{"formula": "Ir/Ir via interface, fcc (111) on both sides, with 12.1 S atoms/nm² at the interface", "case": "bottom-up layer sequence, 0° between close-packed rows, leads aligned with one another", "xc": "r2SCAN meta-GGA", "remark": "an idealized interface", "areal Bader charge density of the S [e/nm²]": -3.1}